Computed values

Within DFT (r2SCAN), NaAgGa2Te4 (space group I-42m) is found to have a formation energy per atom of -0.47 eV atom⁻¹.
tetragonal CrRh$_{2}$ (space group I4/mmm, tetragonal) was studied in PET-OMat-S (machine-learned potential), where its formation energy per atom equals -0.10 eV atom⁻¹.
MgY2Zn4 (space group C2/m) was studied in PET-MAD-S 1.6 (machine-learned potential), where its formation energy per atom equals -0.39 eV atom⁻¹.
Within WC, KInS2 (space group Pna21) (remark: doubtful: it includes the strain energy of another functional's geometry) is found to have a formation energy per atom of -1.01 eV atom⁻¹.
Within DFT-LDA, Cu2 Ge1 S2 Se2 Zn1 (space group Pmn21) (remark: doubtful: it includes the strain energy of another functional's geometry) is found to have a formation energy per atom of -0.44 eV atom⁻¹.
orthorhombic HfTiZrNi$_{4}$Si$_{4}$ (space group Imm2, orthorhombic) was studied in PET-OMat-S (machine-learned potential), where its formation energy per atom equals -0.84 eV atom⁻¹.
Within DFT (PBEsol), hexagonal Mg$_{3}$CuAl$_{3}$Ge$_{2}$ (space group P$\bar{6}$2m, hexagonal) is found to have a formation energy per atom of -0.19 eV atom⁻¹.
tetragonal Ni$_{4}$AgAl$_{5}$ (space group P4/mmm, tetragonal) was studied in hybrid DFT (HSE06) (remark: doubtful: it includes the strain energy of another functional's geometry), where its formation energy per atom equals -0.59 eV atom⁻¹.
monoclinic NbTi$_{2}$Te$_{6}$ (space group C2/m, monoclinic) was studied in SevenNet-0 (machine-learned potential) (remark: doubtful: it includes the strain energy of another functional's geometry), where its formation energy per atom equals -0.65 eV atom⁻¹.
orthorhombic Fe$_{2}$CoNi$_{5}$ (space group Cmmm, orthorhombic) was studied in hybrid DFT (HSE06), where its formation energy per atom equals -0.24 eV atom⁻¹.
trigonal Ru$_{3}$Pt$_{2}$Ni (space group P3m1, trigonal) was studied in SevenNet-l3i5 (machine-learned potential), where its formation energy per atom equals 0.11 eV atom⁻¹.
Si3GeS4 (space group C2) was studied in DFT-LDA (remark: doubtful: it includes the strain energy of another functional's geometry), where its formation energy per atom equals -0.41 eV atom⁻¹.